First-principles data

interstitial carbon at the Σ3 (112)[1-10] symmetric tilt GB in RuAl (CsCl structure type), solute concentration at the boundary of 1 atom/0.87 nm² by PBEsol (remark: not checked against measurements) → ground-state-site segregation energy from an interstitial site in bulk RuAl (negative if energetically favourable) -1.39 eV